Calculated properties

Formula & Symmetry & Case & Functional & Remark & Highest zone-center phonon frequency [cm⁻¹] \\
\hline
tetragonal Ba$_{2}$Cu$_{2}$CoO$_{2}$S$_{2}$ & I4/mmm & - & r2SCAN & without LO-TO splitting & 462 \\
rhombohedral InGa$_{5}$Sb$_{6}$ & R3 & -2% biaxial strain in the (0001) plane & PET-OMAD-S (machine-learned potential) & without LO-TO splitting & 223 \\
orthorhombic Al$_{4}$N$_{3}$As & Pmm2 & - & HSEsol & without LO-TO splitting & 701 \\
RuB & P-6m2 & +2.4% biaxial strain in the (11-20) plane & r2SCAN & without LO-TO splitting & 510 \\
orthorhombic tantalum(V) oxide (Ta$_{2}$O$_{5}$) & Cmmm & +1.6% biaxial strain in the (010) plane & r2SCAN & without LO-TO splitting & 855 \\
tetragonal Li$_{2}$BeSiTe$_{4}$ & I$\bar{4}$ & at 4 GPa & PBEsol & without LO-TO splitting & 509 \\
tetragonal InGa$_{2}$P$_{2}$As & I$\bar{4}$m2 & at 1 GPa & PBEsol & without LO-TO splitting & 352 \\
tetragonal Y$_{2}$AuZn & P4/mmm & - & r2SCAN & without LO-TO splitting & 170 \\